Task: estimate the PBEsol+D3(BJ) result for In2Ca2LiNaF12 [P3, trigonal] (remark: doubtful: it includes the strain energy of another functional's geometry).
Answer: mixing energy relative to NaCaInF6 and LiCaInF6 in the P3 structure 2.786 meV/atom